We ran r2SCAN+D3(BJ) on Cu2In3Sn (space group Amm2) (at 1.5 GPa) and found that its density of states within about 0.2 eV of the Fermi energy is 0.354 states/eV per atom. When ordered Co2Hf0.5Zr0.5Si2 (space group Cmmm) (+1.5% uniaxial strain along [010]) is calculated with DFT (r2SCAN), the density of states within about 0.2 eV of the Fermi energy is 0.442 states/eV per atom. When Pt2Cu3Al5 (space group P4/mmm) is calculated with DFT-LDA (remark: doubtful), the density of states within about 0.2 eV of the Fermi energy is 0.298 states/eV per atom. When K4PCl (space group R-3m) is calculated with PW91 (remark: doubtful), the density of states within about 0.2 eV of the Fermi energy is 0.108 states/eV per atom. When WC-type NbN (-2.4% biaxial strain in the (0001) plane) is calculated with PW91, the density of states within about 0.2 eV of the Fermi energy is 0.100 states/eV per atom. We ran MS2 on Pt4Pd2GeSi2 (space group Immm) (+1.5% uniaxial strain along [010]) and found that its density of states within about 0.2 eV of the Fermi energy is 0.292 states/eV per atom. When VTaO4 (space group I-4m2) (-3% biaxial strain in the (110) plane) is calculated with DFT (PBE), the density of states within about 0.2 eV of the Fermi energy is 0.521 states/eV per atom, the DOS spin polarization near EF is 91.31 % and the highest spin moment of any atom is 1.420 μB. We ran rSCAN on AgCu2Sb (space group F-43m) (at 6 GPa) and found that its density of states within about 0.2 eV of the Fermi energy is 0.272 states/eV per atom and its average vF is 6.509 10⁵ m/s. When CdCuO2 (space group P21/m) (on the lattice of CdSnO2) is calculated with PBE+D3(BJ), the density of states within about 0.2 eV of the Fermi energy is 0.294 states/eV per atom. When AgNi2Al (space group F-43m) is calculated with DFT (PBEsol), the density of states within about 0.2 eV of the Fermi energy is 0.570 states/eV per atom and the average vF is 5.658 10⁵ m/s. We ran DFT (PBE) on Au2PbPSb (space group Amm2) (+3.6% uniaxial strain along [010], other dimensions held) and found that its density of states within about 0.2 eV of the Fermi energy is 0.353 states/eV per atom. When Hf3P2S3 (space group P-62m) (+3.6% uniaxial strain along [11-20]) is calculated with DFT (PBE), the density of states within about 0.2 eV of the Fermi energy is 0.141 states/eV per atom. We ran DFT (PBE) on Zr2PtNiSi4 (space group Pm) and found that its density of states within about 0.2 eV of the Fermi energy is 0.346 states/eV per atom. When Ba2Hg3As2O2 (space group I4/mmm) is calculated with DFT (r2SCAN) (remark: doubtful), the density of states within about 0.2 eV of the Fermi energy is 0.080 states/eV per atom. When cubic perovskite SrCoO3 (+2% biaxial strain in the (111) plane) is calculated with DFT (PBE), the density of states within about 0.2 eV of the Fermi energy is 0.687 states/eV per atom, the DOS spin polarization near EF is -74.70 % and the highest spin moment of any atom is 1.845 μB. Experimentally, unstrained SrCoO3 (cubic perovskite, Pm-3m) has an ordered moment of 2.1 μB (polycrystal, for Co, electrochemical synthesis). When ScHfNi4 (space group F-43m) is calculated with DFT (PBE), the density of states within about 0.2 eV of the Fermi energy is 0.678 states/eV per atom.